At the DFT-PBEsol level, Ta5VCo10 in Immm (+3% biaxial (001) strain at constant perpendicular cell length) (remark: doubtful) shows an energy difference ΔE with respect to the unstrained lattice of 36.33 meV/atom. According to PET-OMat-S (machine-learned potential), HfTiZr4Si4 in P4/m (+2% biaxial (001) strain at constant perpendicular cell length) has an energy difference ΔE with respect to the unstrained lattice of 13.72 meV/atom and a mean in-plane normal stress in the tension-positive convention of 5.706 GPa. According to DFT-PBEsol, BaGa2B2O7 in Cmcm (under biaxial strain of -1.5% in the (001) plane) has an energy difference ΔE with respect to the unstrained lattice of 4.136 meV/atom and a mean in-plane normal stress in the tension-positive convention of -3.371 GPa. At the DFT-PBEsol level, Ag4Tl4S6TeSe in P1 (+1.2% uniaxial strain along [001]) shows an energy difference ΔE with respect to the unstrained lattice of 0.468 meV/atom and a uniaxial normal stress (compression negative) of 0.490 GPa. At the PET-OMAD-S (machine-learned potential) level, CsCuF6 in R-3 (+1% biaxial strain in the (10-10) plane) shows an energy difference ΔE with respect to the unstrained lattice of 0.308 meV/atom and a mean in-plane normal stress in the tension-positive convention of 0.291 GPa. According to PET-MAD-S 1.6 (machine-learned potential), NbP2 (niobium diphosphide) in C2/m (under biaxial strain of -2% in the (010) plane) has an energy difference ΔE with respect to the unstrained lattice of 15.73 meV/atom and a mean in-plane normal stress in the tension-positive convention of -8.126 GPa. At the PET-MAD-S 1.6 (machine-learned potential) level, Al5GaN5As in P1 (under biaxial strain of -1.2% in the (001) plane) shows an energy difference ΔE with respect to the unstrained lattice of 3.556 meV/atom and a mean in-plane normal stress in the tension-positive convention of -3.891 GPa. According to PET-OMAD-S (machine-learned potential), PtF4 (platinum tetrafluoride) in I41md ([110] axis strained uniaxially by +0.75%) has an energy difference ΔE with respect to the unstrained lattice of 0.077 meV/atom and a uniaxial normal stress (compression negative) of 0.199 GPa. According to DFT-PBEsol, InGaMgO4 in R3m (under biaxial strain of -0.8% in the (0001) plane) has an energy difference ΔE with respect to the unstrained lattice of 1.358 meV/atom and a mean in-plane normal stress in the tension-positive convention of -2.202 GPa. According to DFT (LDA), antiperovskite Sr3SnO in Pm-3m (-3% biaxial strain in the (001) plane, other dimensions held) has an energy difference ΔE with respect to the unstrained lattice of 21.21 meV/atom and a mean in-plane normal stress in the tension-positive convention of -4.873 GPa. At the rigid-ion Morse (force field) level, Ti3SnO8 in P2 (+1.5% uniaxial strain along [100], other dimensions held) shows an energy difference ΔE with respect to the unstrained lattice of 2.557 meV/atom and a uniaxial normal stress (compression negative) of 5.002 GPa. At the DFT-PBEsol level, UCd2O5 in C2/c (under biaxial strain of +3% in the (001) plane) shows an energy difference ΔE with respect to the unstrained lattice of 8.117 meV/atom and a mean in-plane normal stress in the tension-positive convention of 3.134 GPa. At the DFT-r2SCAN level, LiMoPO in Pmma (under biaxial strain of -2.4% in the (100) plane) shows an energy difference ΔE with respect to the unstrained lattice of 10.64 meV/atom and a mean in-plane normal stress in the tension-positive convention of -4.863 GPa. According to PET-OMAD-S (machine-learned potential), HfZrMo4O16 in C2 (+1% biaxial (001) strain at constant perpendicular cell length) has an energy difference ΔE with respect to the unstrained lattice of 1.972 meV/atom and a mean in-plane normal stress in the tension-positive convention of 2.376 GPa. At the MACE-MPA-0 (machine-learned potential) level, MgSnP2O8 in C2/m (under biaxial strain of -0.5% in the (010) plane) shows an energy difference ΔE with respect to the unstrained lattice of 0.228 meV/atom and a mean in-plane normal stress in the tension-positive convention of -0.625 GPa. According to MACE-MPA-0 (machine-learned potential), Gd2CuO4 (gadolinium cuprate) in I4/mmm ([100] axis strained uniaxially by -0.8%) has an energy difference ΔE with respect to the unstrained lattice of 0.504 meV/atom and a uniaxial normal stress (compression negative) of -1.560 GPa.